[transition-state theory on r2SCAN+rVV10 (no better than guessing on published processes)] bare W(110) versus amorphous Si3N4 with 4.3 NH2 and 4.3 NH per nm², initial uptake of MoCl5 after the inhibitor 1-hexyne (100 Pa; a layer with a one-molecule gap in each cell wherever it stays), 10 Pa precursor partial pressure (remark: this method missed its lab check on sticking probabilities; first steps on ideal surfaces, not a film's selectivity; one patch of a glass that a learned potential made; the limits are for a further step that takes 1 s or no time; the slab has a lower form; this approach missed its lab check on selectivity; uptake on Si3N4 may be too high; uptake on W(110) is rough): lower bound on the uptake rate on W(110) relative to that on Si3N4 at 250 °C, as log10 = -9.2, lower bound on the uptake rate on W(110) relative to that on Si3N4 at 400 °C, as log10 = -11.1, lower bound on the uptake rate on W(110) relative to that on Si3N4 at 550 °C, as log10 = -11.8, upper bound of log_10(r_W(110)/r_Si3N4), r = uptake rate, at 250 °C = 0.0, upper bound of log_10(r_W(110)/r_Si3N4), r = uptake rate, at 400 °C = -0.2, upper bound of log_10(r_W(110)/r_Si3N4), r = uptake rate, at 550 °C = -0.5